Q: What does detailed balance with unit sticking on optB88-vdW//rev-vdW-DF2 give for SiHF$_3$ adsorbed on the (131) surface of C54-phase TiSi$_2$ with mixed Si/Ti termination (lattice parameters a < b < c) (remark: the same calculation in rev-vdW-DF2 missed its lab check on binding energies; some starts fell apart, so it may be short-lived)?
A: The common logarithm of the desorption rate coefficient k$_{des}$ in s⁻¹ at 200 °C is 2.9, the common logarithm of the desorption rate coefficient k$_{des}$ in s⁻¹ at 300 °C is 5.2 and the common logarithm of the desorption rate coefficient k$_{des}$ in s⁻¹ at 400 °C is 6.8.

Task: estimate the detailed balance with unit sticking on rev-vdW-DF2 result for MoCl$_5$ on (110)-oriented tetragonal MoSi$_2$ with a mixed Mo/Si terminating layer (remark: this method missed its lab check on binding energies).
Answer: common logarithm of the desorption rate coefficient k$_{des}$ in s⁻¹ at 200 °C -42.3, common logarithm of the desorption rate coefficient k$_{des}$ in s⁻¹ at 300 °C -31.7 and common logarithm of the desorption rate coefficient k$_{des}$ in s⁻¹ at 400 °C -24.3

Q: What does detailed balance with unit sticking on rev-vdW-DF2 give for Al(dmap)(CH3)2 adsorbed on Cu(111) (dmap: 1-dimethylamino-2-propoxide) (remark: this method missed its lab check on binding energies)?
A: The common logarithm of the desorption rate coefficient k$_{des}$ in s⁻¹ at 200 °C is 8.3, the common logarithm of the desorption rate coefficient k$_{des}$ in s⁻¹ at 300 °C is 9.9 and the common logarithm of the desorption rate coefficient k$_{des}$ in s⁻¹ at 400 °C is 11.0.

Task: estimate the detailed balance with unit sticking on RPBE//rev-vdW-DF2 result for CH$_3$NC(CH$_3$)NCH$_2$ surface species on a RuAl(100) slab with aluminum termination (remark: the same calculation in rev-vdW-DF2 missed its lab check on binding energies).
Answer: common logarithm of the desorption rate coefficient k$_{des}$ in s⁻¹ at 200 °C -4.6, common logarithm of the desorption rate coefficient k$_{des}$ in s⁻¹ at 300 °C -0.4 and common logarithm of the desorption rate coefficient k$_{des}$ in s⁻¹ at 400 °C 2.5

Task: estimate the detailed balance with unit sticking on RPBE//rev-vdW-DF2 result for SiHF$_3$ adsorbed on δ-Ni$_2$Si(100) (b < a < c setting) with Ni termination (remark: the same calculation in rev-vdW-DF2 missed its lab check on binding energies; some starts fell apart, so it may be short-lived).
Answer: common logarithm of the desorption rate coefficient k$_{des}$ in s⁻¹ at 200 °C 12.2, common logarithm of the desorption rate coefficient k$_{des}$ in s⁻¹ at 300 °C 12.9 and common logarithm of the desorption rate coefficient k$_{des}$ in s⁻¹ at 400 °C 13.3

Q: What does detailed balance with unit sticking on rev-vdW-DF2 give for IrF$_6$ on Al/Ir-terminated IrAl(110) (remark: this method missed its lab check on binding energies; the surface itself rearranges; some starts fell apart, so it may be short-lived)?
A: The common logarithm of the desorption rate coefficient k$_{des}$ in s⁻¹ at 200 °C is -27.2, the common logarithm of the desorption rate coefficient k$_{des}$ in s⁻¹ at 300 °C is -19.6 and the common logarithm of the desorption rate coefficient k$_{des}$ in s⁻¹ at 400 °C is -14.2.

Q: What does detailed balance with unit sticking on optB88-vdW//rev-vdW-DF2 give for CH$_2$CCHCCH adsorbed on the Mo (321) facet (remark: the same calculation in rev-vdW-DF2 missed its lab check on binding energies)?
A: The common logarithm of the desorption rate coefficient k$_{des}$ in s⁻¹ at 200 °C is -40.5, the common logarithm of the desorption rate coefficient k$_{des}$ in s⁻¹ at 300 °C is -30.0 and the common logarithm of the desorption rate coefficient k$_{des}$ in s⁻¹ at 400 °C is -22.6.

Q: What does detailed balance with unit sticking on optB88-vdW//rev-vdW-DF2 give for NH$_3$ adsorbed on the Rh (211) facet (remark: the same calculation in rev-vdW-DF2 missed its lab check on binding energies)?
A: The common logarithm of the desorption rate coefficient k$_{des}$ in s⁻¹ at 200 °C is 3.0, the common logarithm of the desorption rate coefficient k$_{des}$ in s⁻¹ at 300 °C is 5.0 and the common logarithm of the desorption rate coefficient k$_{des}$ in s⁻¹ at 400 °C is 6.4.

Task: estimate the detailed balance with unit sticking on optB88-vdW//rev-vdW-DF2 result for cyclo-[CH$_2$CH$_2$CH$_2$CHCH] on Si-terminated NiSi$_2$(111) (remark: the same calculation in rev-vdW-DF2 missed its lab check on binding energies).
Answer: common logarithm of the desorption rate coefficient k$_{des}$ in s⁻¹ at 200 °C 5.5, common logarithm of the desorption rate coefficient k$_{des}$ in s⁻¹ at 300 °C 7.7 and common logarithm of the desorption rate coefficient k$_{des}$ in s⁻¹ at 400 °C 9.2

Task: estimate the detailed balance with unit sticking on r²SCAN+rVV10//rev-vdW-DF2 result for CH$_2$CCH$_2$ adsorbed on the Pt (111) facet (remark: the same calculation in rev-vdW-DF2 missed its lab check on binding energies).
Answer: common logarithm of the desorption rate coefficient k$_{des}$ in s⁻¹ at 200 °C -11.6, common logarithm of the desorption rate coefficient k$_{des}$ in s⁻¹ at 300 °C -6.5 and common logarithm of the desorption rate coefficient k$_{des}$ in s⁻¹ at 400 °C -2.9

Q: What does detailed balance with unit sticking on RPBE//rev-vdW-DF2 give for AlHBr2 adsorbed on Al-terminated Al3Ti(110) (remark: the same calculation in rev-vdW-DF2 missed its lab check on binding energies)?
A: The common logarithm of the desorption rate coefficient k$_{des}$ in s⁻¹ at 200 °C is 3.2, the common logarithm of the desorption rate coefficient k$_{des}$ in s⁻¹ at 300 °C is 5.6 and the common logarithm of the desorption rate coefficient k$_{des}$ in s⁻¹ at 400 °C is 7.2.

Q: What does detailed balance with unit sticking on r²SCAN+rVV10//rev-vdW-DF2 give for HF adsorbed on Ru/Si-terminated CsCl-type RuSi(110) (remark: the same calculation in rev-vdW-DF2 missed its lab check on binding energies)?
A: The common logarithm of the desorption rate coefficient k$_{des}$ in s⁻¹ at 200 °C is 11.5, the common logarithm of the desorption rate coefficient k$_{des}$ in s⁻¹ at 300 °C is 11.7 and the common logarithm of the desorption rate coefficient k$_{des}$ in s⁻¹ at 400 °C is 11.9.

Task: estimate the detailed balance with unit sticking on rev-vdW-DF2 result for HN(CH$_3$)$_2$ adsorbed on the Ni (111) facet (remark: this method missed its lab check on binding energies).
Answer: common logarithm of the desorption rate coefficient k$_{des}$ in s⁻¹ at 200 °C 5.3, common logarithm of the desorption rate coefficient k$_{des}$ in s⁻¹ at 300 °C 7.3 and common logarithm of the desorption rate coefficient k$_{des}$ in s⁻¹ at 400 °C 8.6

Task: estimate the detailed balance with unit sticking on r²SCAN+rVV10//rev-vdW-DF2 result for AlH(CH$_3$)F surface species on an Al$_3$Ta(110) slab with aluminum termination (remark: the same calculation in rev-vdW-DF2 missed its lab check on binding energies).
Answer: common logarithm of the desorption rate coefficient k$_{des}$ in s⁻¹ at 200 °C -6.0, common logarithm of the desorption rate coefficient k$_{des}$ in s⁻¹ at 300 °C -1.8 and common logarithm of the desorption rate coefficient k$_{des}$ in s⁻¹ at 400 °C 1.1

Q: What does detailed balance with unit sticking on RPBE//rev-vdW-DF2 give for AlH2Cp adsorbed on Al/Ni-terminated NiAl(110) (remark: the same calculation in rev-vdW-DF2 missed its lab check on binding energies; some starts fell apart, so it may be short-lived)?
A: The common logarithm of the desorption rate coefficient k$_{des}$ in s⁻¹ at 200 °C is 3.7, the common logarithm of the desorption rate coefficient k$_{des}$ in s⁻¹ at 300 °C is 6.0 and the common logarithm of the desorption rate coefficient k$_{des}$ in s⁻¹ at 400 °C is 7.5.

Task: estimate the detailed balance with unit sticking on r²SCAN+rVV10//rev-vdW-DF2 result for the cyclic adsorbate cyclo[CH$_2$CH$_2$CH$_2$CH$_2$CH$_2$CH$_2$] on a Ru(10$\bar{1}$5) slab (remark: the same calculation in rev-vdW-DF2 missed its lab check on binding energies).
Answer: common logarithm of the desorption rate coefficient k$_{des}$ in s⁻¹ at 200 °C 4.5, common logarithm of the desorption rate coefficient k$_{des}$ in s⁻¹ at 300 °C 6.4 and common logarithm of the desorption rate coefficient k$_{des}$ in s⁻¹ at 400 °C 7.7

Q: What does detailed balance with unit sticking on optB88-vdW//rev-vdW-DF2 give for CH$_2$CCCCH$_2$ on Co/Si-terminated CoSi$_2$(110) (remark: the same calculation in rev-vdW-DF2 missed its lab check on binding energies)?
A: The common logarithm of the desorption rate coefficient k$_{des}$ in s⁻¹ at 200 °C is -13.1, the common logarithm of the desorption rate coefficient k$_{des}$ in s⁻¹ at 300 °C is -7.4 and the common logarithm of the desorption rate coefficient k$_{des}$ in s⁻¹ at 400 °C is -3.4.

Task: estimate the detailed balance with unit sticking on r²SCAN+rVV10//rev-vdW-DF2 result for CH3F adsorbed on W(110) (remark: the same calculation in rev-vdW-DF2 missed its lab check on binding energies).
Answer: common logarithm of the desorption rate coefficient k$_{des}$ in s⁻¹ at 200 °C 10.5, common logarithm of the desorption rate coefficient k$_{des}$ in s⁻¹ at 300 °C 11.1 and common logarithm of the desorption rate coefficient k$_{des}$ in s⁻¹ at 400 °C 11.6

Task: estimate the detailed balance with unit sticking on r²SCAN+rVV10//rev-vdW-DF2 result for IrF$_4$ adsorbed on the Ir (211) facet (remark: the same calculation in rev-vdW-DF2 missed its lab check on binding energies; some starts fell apart, so it may be short-lived).
Answer: common logarithm of the desorption rate coefficient k$_{des}$ in s⁻¹ at 200 °C -19.9, common logarithm of the desorption rate coefficient k$_{des}$ in s⁻¹ at 300 °C -13.5 and common logarithm of the desorption rate coefficient k$_{des}$ in s⁻¹ at 400 °C -9.0

Q: What does detailed balance with unit sticking on r²SCAN+rVV10//rev-vdW-DF2 give for CH$_2$CCH$_2$ adsorbate on Si-terminated RhSi(011) with the MnP structure (lattice axes b < a < c) (remark: the same calculation in rev-vdW-DF2 missed its lab check on binding energies)?
A: The common logarithm of the desorption rate coefficient k$_{des}$ in s⁻¹ at 200 °C is -3.0, the common logarithm of the desorption rate coefficient k$_{des}$ in s⁻¹ at 300 °C is 0.7 and the common logarithm of the desorption rate coefficient k$_{des}$ in s⁻¹ at 400 °C is 3.2.

Q: What does detailed balance with unit sticking on optB88-vdW//rev-vdW-DF2 give for Al(CH3CH(CH2)CH3)Br2 adsorbed on Al-terminated γ-TiAl(110) (remark: the same calculation in rev-vdW-DF2 missed its lab check on binding energies)?
A: The common logarithm of the desorption rate coefficient k$_{des}$ in s⁻¹ at 200 °C is -2.6, the common logarithm of the desorption rate coefficient k$_{des}$ in s⁻¹ at 300 °C is 1.0 and the common logarithm of the desorption rate coefficient k$_{des}$ in s⁻¹ at 400 °C is 3.4.

Task: estimate the detailed balance with unit sticking on r²SCAN+rVV10//rev-vdW-DF2 result for SiI$_3$N(CH$_3$)$_2$ surface species on a NbSi$_2$(10$\bar{1}$2) slab with silicon termination (remark: the same calculation in rev-vdW-DF2 missed its lab check on binding energies).
Answer: common logarithm of the desorption rate coefficient k$_{des}$ in s⁻¹ at 200 °C 8.8, common logarithm of the desorption rate coefficient k$_{des}$ in s⁻¹ at 300 °C 10.5 and common logarithm of the desorption rate coefficient k$_{des}$ in s⁻¹ at 400 °C 11.7

Q: What does detailed balance with unit sticking on r²SCAN+rVV10//rev-vdW-DF2 give for ZrCl3 adsorbed on Si-terminated ZrSi2(021) (axes c < a < b) (remark: the same calculation in rev-vdW-DF2 missed its lab check on binding energies)?
A: The common logarithm of the desorption rate coefficient k$_{des}$ in s⁻¹ at 200 °C is -18.1, the common logarithm of the desorption rate coefficient k$_{des}$ in s⁻¹ at 300 °C is -11.8 and the common logarithm of the desorption rate coefficient k$_{des}$ in s⁻¹ at 400 °C is -7.5.

Q: What does detailed balance with unit sticking on r²SCAN+rVV10//rev-vdW-DF2 give for HI adsorbed on N/Ti-terminated TiN(100) (remark: the same calculation in rev-vdW-DF2 missed its lab check on binding energies)?
A: The common logarithm of the desorption rate coefficient k$_{des}$ in s⁻¹ at 200 °C is 10.5, the common logarithm of the desorption rate coefficient k$_{des}$ in s⁻¹ at 300 °C is 11.1 and the common logarithm of the desorption rate coefficient k$_{des}$ in s⁻¹ at 400 °C is 11.6.

Task: estimate the detailed balance with unit sticking on r²SCAN+rVV10//rev-vdW-DF2 result for CH3CHCH2 adsorbed on Co(0001) (remark: the same calculation in rev-vdW-DF2 missed its lab check on binding energies).
Answer: common logarithm of the desorption rate coefficient k$_{des}$ in s⁻¹ at 200 °C 3.4, common logarithm of the desorption rate coefficient k$_{des}$ in s⁻¹ at 300 °C 5.8 and common logarithm of the desorption rate coefficient k$_{des}$ in s⁻¹ at 400 °C 7.5

Q: What does detailed balance with unit sticking on rev-vdW-DF2 give for CH3OH adsorbed on Sc/Si-terminated ScSi(010) (axes c < a < b) (remark: this method missed its lab check on binding energies; the program warned about an electronic state)?
A: The common logarithm of the desorption rate coefficient k$_{des}$ in s⁻¹ at 200 °C is 6.3, the common logarithm of the desorption rate coefficient k$_{des}$ in s⁻¹ at 300 °C is 7.9 and the common logarithm of the desorption rate coefficient k$_{des}$ in s⁻¹ at 400 °C is 9.0.

Q: What does detailed balance with unit sticking on r²SCAN+rVV10//rev-vdW-DF2 give for CH$_3$CCH on Al/Rh-terminated RhAl(110) (remark: the same calculation in rev-vdW-DF2 missed its lab check on binding energies)?
A: The common logarithm of the desorption rate coefficient k$_{des}$ in s⁻¹ at 200 °C is -9.6, the common logarithm of the desorption rate coefficient k$_{des}$ in s⁻¹ at 300 °C is -4.9 and the common logarithm of the desorption rate coefficient k$_{des}$ in s⁻¹ at 400 °C is -1.6.

Task: estimate the detailed balance with unit sticking on optB88-vdW//rev-vdW-DF2 result for SiBr$_2$I$_2$(ads) on HfSi(210) (Si-term., b < c < a) (remark: the same calculation in rev-vdW-DF2 missed its lab check on binding energies; an adsorbate has partly split; some starts fell apart, so it may be short-lived).
Answer: common logarithm of the desorption rate coefficient k$_{des}$ in s⁻¹ at 200 °C -18.0, common logarithm of the desorption rate coefficient k$_{des}$ in s⁻¹ at 300 °C -12.0 and common logarithm of the desorption rate coefficient k$_{des}$ in s⁻¹ at 400 °C -7.8

Task: estimate the detailed balance with unit sticking on r²SCAN+rVV10//rev-vdW-DF2 result for Mo(PF$_3$)$_6$ surface species on a Mo$_3$Si(110) slab with silicon termination (remark: the same calculation in rev-vdW-DF2 missed its lab check on binding energies).
Answer: common logarithm of the desorption rate coefficient k$_{des}$ in s⁻¹ at 200 °C 12.1, common logarithm of the desorption rate coefficient k$_{des}$ in s⁻¹ at 300 °C 13.1 and common logarithm of the desorption rate coefficient k$_{des}$ in s⁻¹ at 400 °C 13.8

Q: What does detailed balance with unit sticking on r²SCAN+rVV10//rev-vdW-DF2 give for SiI$_3$N(C(CH$_3$)(NCH(CH$_3$)$_2$))(CH(CH$_3$)$_2$) adsorbed at the NiSi(111) facet with mixed nickel and silicon termination (remark: the same calculation in rev-vdW-DF2 missed its lab check on binding energies; a lower, chelated state may have been missed)?
A: The common logarithm of the desorption rate coefficient k$_{des}$ in s⁻¹ at 200 °C is 11.2, the common logarithm of the desorption rate coefficient k$_{des}$ in s⁻¹ at 300 °C is 12.7 and the common logarithm of the desorption rate coefficient k$_{des}$ in s⁻¹ at 400 °C is 13.8.

Task: estimate the detailed balance with unit sticking on optB88-vdW//rev-vdW-DF2 result for SiCl$_3$N(CH$_3$)$_2$ surface species on a TaSi$_2$(10$\bar{1}$2) slab with silicon termination (remark: the same calculation in rev-vdW-DF2 missed its lab check on binding energies).
Answer: common logarithm of the desorption rate coefficient k$_{des}$ in s⁻¹ at 200 °C 9.4, common logarithm of the desorption rate coefficient k$_{des}$ in s⁻¹ at 300 °C 10.8 and common logarithm of the desorption rate coefficient k$_{des}$ in s⁻¹ at 400 °C 11.8

Q: What does detailed balance with unit sticking on optB88-vdW//rev-vdW-DF2 give for cyclo[CH2CH2CH2CHCH] adsorbed on Al/Sc-terminated Al3Sc(111) (remark: the same calculation in rev-vdW-DF2 missed its lab check on binding energies)?
A: The common logarithm of the desorption rate coefficient k$_{des}$ in s⁻¹ at 200 °C is 9.0, the common logarithm of the desorption rate coefficient k$_{des}$ in s⁻¹ at 300 °C is 10.5 and the common logarithm of the desorption rate coefficient k$_{des}$ in s⁻¹ at 400 °C is 11.5.